DFT results

Calculations on a C atom (in C4H10Al; bonded to 3 H and C; 2.2 Å above the adsorbate-free surface's top heavy atom) of reacted AlEt3 (split into C4H10Al (on Ga and O) and C2H5 (on Ga)) on bare β-Ga2O3(010) (coverage 0.73 per nm²) with PBEsol ΔSCF on r2SCAN+rVV10 geometries (remark: not checked against measurements; the surface is metastable, as it has a lower form; other products may be lower) yield a C 1s chemical shift ΔE$_{b}$ against C with 3 H and one C as neighbours in a free triethylaluminium (TEAl) molecule of 0.34 eV.
Calculations on the H–Mg complex ($\mathrm{H_{i}}$–$\mathrm{Mg_{Hf}}$) in ordered Hf$_{0.5}$Zr$_{0.5}$O$_{2}$ (Pc) (net magnetization 1 μB (q = -2), 0 μB (q = -3)) with HSE06 (remark: one charge is never the lowest (negative U); the pair isn't bound at some charges; one vibration describes it poorly; from an extrapolated curve; such values missed their lab check) yield an electron–phonon coupling strength (Huang–Rhys factor) in charge state -3, from the geometry of charge state -2 of 67.
Calculations on an added Mn atom in a-SiCN:H (H content 39 at.%) (mean over the most stable site of each cell) with DD-PBE0 on r2SCAN geometries (remark: not checked against measurements; the glass is a bond-switching model; charge or spin leaves the guest in some cells; an electronic state is unsure; inside a band) yield a (+2/+3) triple donor level above the valence band of -0.32 eV.
With HSE06 on r2SCAN geometries, we obtain for a Ga atom (bonded to 4 O; 3.30 Å from the defect) at an O vacancy holding one H (charge -1; as H on metal; the missing O was bonded to 1 In, 1 Ga and 1 Zn; nearest metals In at 1.6 Å, Zn at 1.9 Å, Ga at 2.1 Å, Ga at 3.1 Å and Ga at 3.3 Å) in amorphous In-Ga-Zn oxide (In:Ga:Zn = 1:2:1) (remark: such values missed their lab check; a learned potential made the glass; it may ionize in a larger cell; metals trap two of the electrons, and in HSE06 such forms are almost never as stable as charge +1; includes a lasting rearrangement of the glass; the sign means little, as η is near 1) a ⁷¹Ga quadrupolar coupling constant C_Q of -8.3 MHz.
Calculations on an Y-on-Ca substitution (YCa) in α-CaF$_{2}$ (net magnetization 0 μB (q = +1), 1 μB (q = 0)) with DD-r2SCAN (remark: one charge is never the lowest (negative U); from an extrapolated curve; such values missed their lab check) yield an energy released on relaxing charge state 0 from the equilibrium geometry of charge state +1 to its own of 1.68 eV and an electron–phonon coupling strength (Huang–Rhys factor) in charge state 0, from the geometry of charge state +1 of 39.
Calculations on dissolved Ir in AuAl2 (Fm-3m) (rich limits set by the pure elements or spontaneous vacancies, ignoring other compounds) with optB86b-vdW on r2SCAN geometries (remark: the same calculation in r2SCAN missed its lab check) yield an Au-rich equilibrium activation enthalpy of diffusion via V_Al, with its most stable site as the zero of energy of 3.63 eV and an activation energy for Al-vacancy-mediated diffusion at equilibrium under Al-rich conditions, referenced to the most stable site of 6.27 eV.
Calculations on Ga on Zn's site next to Li on Zn's site in InGaZnO4 (P2/m) (Ga and Zn ordered in rows, charge +1, spin 1/2, about C1 symmetry, nucleus: O with 1 Ga at 1.92 Å, 1 Li at 2.01 Å and 1 Zn at 2.04 Å, with the most spin) with DD-PBE0 on HSE06 geometries yield an isotropic ¹⁷O hyperfine constant A$_{iso}$ of -49.5 MHz, a ¹⁷O anisotropic hfi parameter (A∥ − a)/2 of -127 MHz, an e²qQ/h for ¹⁷O of -13.8 MHz and a N↑ − N↓ in the atom's Voronoi cell of 0.843 electrons.
With HISS, we obtain for a Si dangling bond (backed by three Si) near the interface of SiO2 on Si0.75Ge0.25(001) strained to Si (0.8 Å into the Si0.75Ge0.25 from interface 2, total charge +1, reaction: Si-H → H in one of that atom's back bonds) (remark: one path at one site in one model; the products have a lower arrangement; the same calculation in HSE06 missed its lab check) an energy of the transition state relative to the final state of 0.28 eV.
With RPBE//rev-vdW-DF2, we obtain for CH3O adsorbed on Rh(111) precovered with 1.9 (Cp) per nm² (1.57 nm² cell) (remark: the same calculation in rev-vdW-DF2 missed its lab check on clean surfaces; the clean surface's cell may differ in width) a shift in adsorption energy vs. the clean surface (positive if weaker) of 0.21 eV.
With r2SCAN on r2SCAN+rVV10 geometries, we obtain for a C atom (in C5HF6O2; bonded to H and 2 C) of reacted hexafluoroacetylacetone (enol) (split into C5HF6O2 (on Hf) and H (on O)) on aminated monoclinic HfO$_{2}$(001) (bridging NH$_{2}$: 3.8 nm⁻², bridging OH: 3.8 nm⁻²) (at a coverage of 0.95/nm²) (remark: the surface is metastable, as it has a lower form; other products may be lower) a net Bader charge of the carbon atom in the ground state of 0.00 e, a Bader atomic charge q(C) in the core-hole final state, hole charge counted of -1.24 e and a number of electrons gained by the adsorbate on core-hole formation from Bader analysis, which overestimates the charge transfer of 0.12.
With harmonic transition-state theory on r2SCAN+rVV10//rev-vdW-DF2, we obtain for Al(CH$_{3}$CH(CH$_{2}$)CH$_{3}$)3I(a) → Al(CH$_{3}$CH(CH$_{2}$)CH$_{3}$)3(a) + I(a) on Al/Cu-terminated η2-CuAl(001) in the b < c < a setting (remark: the same calculation in rev-vdW-DF2 missed its lab check on barriers) a base-10 logarithm of the forward reaction rate constant in s⁻¹ at 200 °C of 9.3, a base-10 logarithm of the forward reaction rate constant in s⁻¹ at 300 °C of 10.0 and a base-10 logarithm of the forward reaction rate constant in s⁻¹ at 400 °C of 10.4.
With r2SCAN+rVV10, we obtain for the reaction Hf-O + H2S → Hf-SH + H-O of one molecule with one Hf-O bond in HfSiO$_{4}$ in the amorphous state (one bond selected for low E$_{TS}$, r = 2.09 Å, CN(attacked Hf) = 6 O, CN(leaving O) = 3 Hf, θ(Hf–O–Hf) = 97° and 151° relative to the bond) (remark: barely checked against measurements; a learned potential made the glass; other bonds change too; probably about 0.2 eV too low, to judge by coupled cluster on molecules; the search is unsure in glasses with a metal; the attacked bond doesn't fully break) a barrier height ΔE‡ relative to the infinitely separated molecule and glass of -0.27 eV and an E$_{TS}$ − E(lowest state of the molecule beside the bond) of 0.80 eV.